Calculated properties

trigonal B2NP in P3m1 was studied in MN12-L (remark: doubtful: the gap is so narrow that the bands may be inverted), where its hole conductivity effective mass (directional harmonic mean) equals 0.292 m_0.
Within DD-PBE0, rhombohedral Y2Sc3In2N7 in R3m (-1.5% isotropic strain within the (0001) plane) is found to have a computed energy band gap of 1.32 eV.